DFT results

hybrid DFT (HSE06) gives a Zn dopant on a Ga site adjacent to an In dopant on a Ga site in monoclinic Ga₂O₃ (charge 0, spin 1/2, on the Ga site with 4 O at a mean 1.84 Å and the Ga site with 6 O at a mean 2.00 Å, about Cs symmetry, nucleus: Ga with 6 O at 1.88 to 2.10 Å, 4.35 Å from the atom with the most spin, mean of 2 alike) (remark: the isotropic part lacks core polarization) a smallest-magnitude principal value of the ⁶⁹Ga hyperfine tensor of -3.10 MHz, a ⁶⁹Ga A-tensor eigenvalue of intermediate magnitude of -3.90 MHz and a principal value of A(⁶⁹Ga) with the greatest magnitude of -4.11 MHz.
hybrid DFT (HSE06) predicts that a Na dopant on a Ga site in zincblende GaAs (F4̄3m) (charge -1, spin 1/2, about C3v symmetry, nucleus: Ga with 4 As at 2.41 to 2.47 Å, 6.71 Å from the atom with the most spin, mean of 3 alike) (remark: the isotropic part lacks core polarization) has a smallest-magnitude principal value of the ⁶⁹Ga hyperfine tensor of 0.46 MHz, a ⁶⁹Ga A-tensor eigenvalue of intermediate magnitude of 0.50 MHz and a principal value of A(⁶⁹Ga) with the greatest magnitude of 4.83 MHz.
hybrid DFT (HSE06) predicts that a Cd dopant on a Ga site adjacent to a Cd dopant on a Ga site in wurtzite GaN (P6₃mc) (charge +1, spin 3/2, about C1 symmetry, nucleus: Ga with 4 N at 1.94 to 1.95 Å, 3.85 Å from the atom with the most spin, mean of 2 alike) (remark: the isotropic part lacks core polarization) has a smallest-magnitude principal value of the ⁶⁹Ga hyperfine tensor of -28.5 MHz, a ⁶⁹Ga A-tensor eigenvalue of intermediate magnitude of -31.2 MHz and a principal value of A(⁶⁹Ga) with the greatest magnitude of -32.1 MHz.
hybrid DFT (HSE06) gives a Mg dopant on an Al site adjacent to a Ga dopant on an Al site in wurtzite AlN (P6₃mc) (charge 0, spin 1/2, about Cs symmetry, nucleus: Ga with 4 N at 1.92 to 1.96 Å, part of the defect, 1.96 Å from the atom with the most spin) (remark: the isotropic part lacks core polarization) a smallest-magnitude principal value of the ⁶⁹Ga hyperfine tensor of -91.0 MHz, a ⁶⁹Ga A-tensor eigenvalue of intermediate magnitude of -97.9 MHz and a principal value of A(⁶⁹Ga) with the greatest magnitude of -98.0 MHz.
hybrid DFT (HSE06) gives an O dopant on a P site adjacent to a Cd dopant on a Ga site in zincblende GaP (charge -1, spin 1/2, about C3v symmetry, nucleus: Ga with 4 P at 2.36 to 2.37 Å, 7.9 Å from the atom with the most spin, mean of 6 alike) (remark: this charge is never the stable one; probably depends on the cell's size; rough, as it's sensitive to the k-mesh; the isotropic part lacks core polarization) a smallest-magnitude principal value of the ⁶⁹Ga hyperfine tensor of 39.1 MHz, a ⁶⁹Ga A-tensor eigenvalue of intermediate magnitude of 39.6 MHz and a principal value of A(⁶⁹Ga) with the greatest magnitude of 41.9 MHz.